* Sn₂GeSi₉ (#156): AM05 D(E) averaged from about 0.4 eV below to about 0.4 eV above E_F 0.131 states/eV per atom
* Sc₂Al₂AsS₃ (#44): SCAN+rVV10 D(E) averaged from about 0.4 eV below to about 0.4 eV above E_F 0.496 states/eV per atom, excess enthalpy over a mechanical mixture of I4/mmm Sc₄AsS₃ and I4/mmm Al₄AsS₃ 95.51 meV atom⁻¹
* Ti3MoS2Se6 (Pmm2): r2SCAN+D3(BJ) D(E) averaged from about 0.4 eV below to about 0.4 eV above E_F 0.370 states/eV per atom, maximum zone-centre phonon frequency ω_max of the modelled cell 383.8 cm^-1
* barium manganese cobalt phosphide BaMnCoP₂ (#119): DFT (LDA) D(E) averaged from about 0.4 eV below to about 0.4 eV above E_F 0.631 states/eV per atom